First-principles data

Calculations on one HCl molecule in a-GeSe2 (diffusion bottleneck in a single cell, its center 2.49 Å from the closest atom of the guest-free glass, closest contact d(H–Se) = 2.13 Å) with transition-state theory on r2SCAN+rVV10 (remark: not checked against measurements; a learned potential made the glass; one of the path's saddles is unconfirmed, so the barrier may be too low; uncertain by an order of magnitude or more; a real film may be far more permeable) yield a log10 of the permeability in mol/(m s Pa) (that cell's, dilute gas, 200 °C) of -21.2 and a log10 of the permeability in mol/(m s Pa) (that cell's, dilute gas, 400 °C) of -19.5.
With transition-state theory on r2SCAN+rVV10, we obtain for one Ar atom in a-Y2Si2O7 (at one cell's bottleneck, in a ring of 2 Y, 3 Si and 5 O atoms, centred 1.6 Å from the nearest atom of the undisturbed glass, closest contact Ar to O 2.55 Å) (remark: not checked against measurements; a learned potential made the glass; bonds of the glass change; a lower path may be missing; uncertain by an order of magnitude or more; a real film may be far more permeable) a log10 of the permeability in mol/(m s Pa) (that cell's, dilute gas, 25 °C) of -66.6, a log10 of the permeability in mol/(m s Pa) (that cell's, dilute gas, 200 °C) of -47.3, a log10 of the permeability in mol/(m s Pa) (that cell's, dilute gas, 400 °C) of -37.5 and a log10 of the permeability in mol/(m s Pa) (that cell's, dilute gas, 900 °C) of -27.6.
With transition-state theory on r2SCAN+rVV10, we obtain for one He atom in a-Na2Si2O5 (remark: not checked against measurements; a learned potential made the glass; uncertain by an order of magnitude or more; a real film may be far more permeable; in some cells the top is approximate, as no saddle converged) a log10 of the permeability in mol/(m s Pa) (dilute gas, 25 °C, median over 5 cells) of -23.0, a log10 of the permeability in mol/(m s Pa) (dilute gas, 200 °C, median over 5 cells) of -19.2 and a log10 of the permeability in mol/(m s Pa) (dilute gas, 400 °C, median over 5 cells) of -17.2.
Calculations on one H2O molecule in amorphous ZnSnO3 with transition-state theory on rev-vdW-DF2 on r2SCAN+rVV10 geometries (remark: not checked against measurements; a learned potential made the glass; may hold only below about 10^5 Pa; for the intact gas, which may also react with the glass; may be too low, as a cell with no path isn't counted; uncertain by an order of magnitude or more; a real film may be far more permeable) yield a log10 of the permeability in mol/(m s Pa) (dilute gas, 25 °C, median from one cell) of -64.3.